Ta7YSe4 in C2/m, #12 (short dopant–dopant distance) was studied in vdW-DF2 (remark: doubtful: it includes the strain energy of another functional's geometry), where its pair interaction energy (negative = attractive) equals -0.189 eV. A (100) slab of Al2ZrSi in I4/mmm, #139 (7.7 Å slab) was studied in r²SCAN, where its γ_surf equals 1.69 J/m². Within LDA, CuRh3 in P-6m2, #187 (remark: doubtful: it includes the strain energy of another functional's geometry) is found to have an enthalpy of formation of 0.09 eV per atom. MoCrY2CSi2 in Cm, #8 was studied in r2SCAN+rVV10 (remark: doubtful: it includes the strain energy of another functional's geometry), where its enthalpy of formation equals -0.64 eV per atom. Within PBEsol+DMFT, a Zn_Ni center in Ni4ScMg in F-43m, #216 (1 out of 16) is found to have a largest paramagnetic-state d-shell local moment at long times of 0.086 Bohr magnetons and a largest instantaneous d-electron local moment of 0.988 Bohr magnetons. CaSbO4 in P-1, #2 was studied in HSE06, where its unit-cell parameter a equals 5.213 angstrom, its lattice parameter b equals 5.559 angstrom and its cell length c equals 6.220 angstrom. Sc2N in I41/amd, #141 was studied in SCAN+rVV10 (remark: doubtful: it includes the strain energy of another functional's geometry), where its enthalpy of formation equals -1.46 eV per atom. A Zn_Al center (next to 6 Al, 2 Co, 2 Ir and 4 Ni) in Al6Ni4CoIr in Fmm2, #42 (1 out of 12) was studied in r2SCAN+SOC, where its density of states within about 0.4 eV of the Fermi energy equals 0.461 states/eV per atom.